Simulation summary

[r2SCAN+U] rhombohedral CaFe2O(BO3)2 [R32]: hole mass (in the ab plane) = 5.4 m_e, hole mass (along c) = 22 m_e